First-principles data

Compound; Symmetry; System; Functional; Result
cubic copper; #225; interstitial O paired with W substituting for Cu, supercell with 108 lattice sites; r2SCAN; W-O distance (in the most stable configuration found) 1.90 Å
gas-phase reaction WF6 + HOSiH2OSiH2OH → W(OSiH2OSiH2OH)F5 + HF; -; "second reactant: a molecular model of a pair of neighbouring silanols; surface modeled: silica"; ωB97X-D3(BJ); "W-O distance (new bond in the first product) 1.82 Å; W-O Mayer bond order (new bond in the first product) 1.29; H-O distance (new bond in the first product) 0.97 Å; H-O Mayer bond order (new bond in the first product) 0.93; Hirshfeld charge on the W in the first product 0.97 e; H-F distance (new bond in the second product) 0.93 Å"